{"compound": "ordered InTe0.5Se0.5", "space_group": "No. 160", "system": "-4.5% (0001) biaxial strain", "method": "PET-OMAD-S+D3(BJ) (machine-learned potential)", "energy relative to the unstrained cell [meV/atom]": 29.24, "mean in-plane stress, positive in tension [GPa]": -3.735}
{"compound": "cinnabar mercuric telluride", "system": "+2.25% biaxial strain in (0001), no Poisson relaxation", "method": "GGA-PBEsol", "energy relative to the unstrained cell [meV/atom]": 5.456, "mean in-plane stress, positive in tension [GPa]": 1.203}
{"compound": "ZrPtS4", "system": "sheet, +2% uniaxial strain in its plane, at right angles to a shortest lattice vector", "method": "SevenNet-0 (machine-learned potential)", "energy relative to the unstrained cell [meV/atom]": 1.478, "uniaxial stress, positive in tension [N/m]": 0.642}
{"compound": "antimony(III) selenide", "space_group": "No. 62", "system": "+0.75% (100) biaxial strain", "method": "PET-OMat-S+D3(BJ) (machine-learned potential)", "energy relative to the unstrained cell [meV/atom]": 0.738, "mean in-plane stress, positive in tension [GPa]": 0.576}
{"compound": "TaNbO5", "space_group": "Pmn21", "system": "+3% uniaxial strain along [001]", "method": "r²SCAN", "remark": "doubtful", "energy relative to the unstrained cell [meV/atom]": 8.493}
{"compound": "Al2GaIn5N8", "space_group": "No. 8", "system": "-3.6% biaxial strain in (001), no Poisson relaxation", "method": "CHGNet 0.3.0 (machine-learned potential)", "energy relative to the unstrained cell [meV/atom]": 36.13, "mean in-plane stress, positive in tension [GPa]": -12.75}
{"compound": "HgSSeZn", "space_group": "No. 160", "system": "uniaxially strained by +2% along [11-20]", "method": "GGA-PBEsol", "energy relative to the unstrained cell [meV/atom]": 1.619, "uniaxial stress, positive in tension [GPa]": 1.132}
{"compound": "Ba2GaS5Y", "space_group": "No. 36", "system": "-1% (010) biaxial strain", "method": "GGA-PBEsol", "energy relative to the unstrained cell [meV/atom]": 1.203, "mean in-plane stress, positive in tension [GPa]": -0.747}
{"compound": "NaHF2", "space_group": "R-3m", "system": "-2.4% uniaxial strain along [0001]", "method": "r²SCAN", "energy relative to the unstrained cell [meV/atom]": 1.454, "uniaxial stress, positive in tension [GPa]": -1.901}
{"compound": "Ca2N2Zn", "space_group": "No. 139", "system": "uniaxially strained by -1.2% along [110]", "method": "GGA-PBE", "energy relative to the unstrained cell [meV/atom]": 0.931, "uniaxial stress, positive in tension [GPa]": -1.577}
{"compound": "Ba2O6TiZr", "space_group": "No. 123", "system": "-0.5% (100) biaxial strain", "method": "rigid-ion Morse (force field)", "energy relative to the unstrained cell [meV/atom]": 0.762, "mean in-plane stress, positive in tension [GPa]": -1.784}
{"compound": "Ga2GeMgN4", "space_group": "No. 25", "system": "+2% biaxial strain in (001), no Poisson relaxation", "method": "GGA-PBEsol", "energy relative to the unstrained cell [meV/atom]": 9.964, "mean in-plane stress, positive in tension [GPa]": 6.776}
{"compound": "HfN7V2Zr4", "space_group": "No. 8", "system": "-1% (001) biaxial strain", "method": "PET-MAD-S 1.6 (machine-learned potential)", "energy relative to the unstrained cell [meV/atom]": 3.213, "mean in-plane stress, positive in tension [GPa]": -4.638}
{"compound": "wolframite-type magnesium tungsten oxide", "system": "+1.6% (100) biaxial strain", "method": "GGA-PBEsol", "energy relative to the unstrained cell [meV/atom]": 3.985, "mean in-plane stress, positive in tension [GPa]": 3.878}
{"compound": "Ge2PbSi", "space_group": "No. 25", "system": "uniaxially strained by +1.5% along [100]", "method": "rev-vdW-DF2", "energy relative to the unstrained cell [meV/atom]": 1.364, "uniaxial stress, positive in tension [GPa]": 1.004}
{"compound": "CdGa4MgO8", "space_group": "No. 216", "system": "+2% biaxial strain in (001), no Poisson relaxation", "method": "GGA-PBE", "energy relative to the unstrained cell [meV/atom]": 8.622, "mean in-plane stress, positive in tension [GPa]": 6.128}